| crystal | system | theory | remark | result |
|---|---|---|---|---|
| dissociation of adsorbed CH$_3$CH(CH$_3$)OH into CH$_3$CH(CH$_3$)O* and H* on Ru(0001) carrying 0.6 p-cymene per nm² | 1.59 nm² cell, cymene: p-cymene | harmonic transition-state theory on r²SCAN+rVV10//rev-vdW-DF2 | the same calculation in rev-vdW-DF2 missed its lab check on clean surfaces' barriers; may be too fast, as any rise to the separated fragments isn't counted | log10(k$_1$/s⁻¹), forward step, T = 200 °C 7.7; log10(k$_1$/s⁻¹), forward step, T = 300 °C 8.6; log10(k$_1$/s⁻¹), forward step, T = 400 °C 9.2 |
| Ir(CH$_2$CHCH$_2$)$_3$(ads) → Ir(CH$_2$CHCH$_2$)$_2$(CH$_2$CHCH)(ads) + H(ads) on the Ir(111) surface | - | harmonic transition-state theory on RPBE//rev-vdW-DF2 | the reactant is unbound in this method, so this means little | log10(k$_1$/s⁻¹), forward step, T = 200 °C 5.0; log10(k$_1$/s⁻¹), forward step, T = 300 °C 6.3; log10(k$_1$/s⁻¹), forward step, T = 400 °C 7.2 |
| the reaction CH3CH2OH* → CH3CHOH* + H* on Rh(111) precovered with 1.9 (MeCp) per nm² | 1.57 nm² cell | harmonic transition-state theory on r²SCAN+rVV10//rev-vdW-DF2 | the same calculation in rev-vdW-DF2 missed its lab check on clean surfaces' barriers; the slab's lower magnetic state isn't used | log10(k$_1$/s⁻¹), forward step, T = 200 °C 7.3; log10(k$_1$/s⁻¹), forward step, T = 300 °C 8.3; log10(k$_1$/s⁻¹), forward step, T = 400 °C 9.0; log10 of the reverse rate coefficient in s⁻¹ per surface site at 300 °C, for unit coverages of the reacting species 6.4 |
| *Si$_2$H$_6$ → *SiH$_3$SiH$_2$ + *H on Mo(321) predosed with silicon to 5.4 atoms nm⁻² | 1.11 nm² cell | harmonic transition-state theory on rev-vdW-DF2 | this method missed its lab check on clean surfaces' barriers; an adsorbate has partly split; it may split as it lands | log10(k$_1$/s⁻¹), forward step, T = 200 °C 11.9; log10(k$_1$/s⁻¹), forward step, T = 300 °C 12.1; log10(k$_1$/s⁻¹), forward step, T = 400 °C 12.3 |
| reaction Ru(dmbd)(CO)3* → Ru(CH3C(CH2)C(CH2)CH2)(CO)3* + H* on Al-terminated RuAl(100) precovered with 16.1 H per nm² | 1.61 nm² cell, dmbd: 2,3-dimethylbutadiene | harmonic transition-state theory on RPBE//rev-vdW-DF2 | may be too fast, as any rise to the separated fragments isn't counted | log10(k$_1$/s⁻¹), forward step, T = 200 °C 4.5; log10(k$_1$/s⁻¹), forward step, T = 300 °C 5.9; log10(k$_1$/s⁻¹), forward step, T = 400 °C 6.9; log10 of the reactive sticking probability at 300 °C, assuming no blocking by the layer -12.7 |
| reaction Al(CH$_3$)Cl* → AlCl* + CH$_3$* on Al-terminated D0₂₃-ZrAl$_3$(110) | - | harmonic transition-state theory on optB88-vdW//rev-vdW-DF2 | the same calculation in rev-vdW-DF2 missed its lab check on barriers | log10(k$_1$/s⁻¹), forward step, T = 200 °C 7.8; log10(k$_1$/s⁻¹), forward step, T = 300 °C 8.6; log10(k$_1$/s⁻¹), forward step, T = 400 °C 9.1; log10 of the reverse rate coefficient in s⁻¹ per surface site at 300 °C, for unit coverages of the reacting species 11.8 |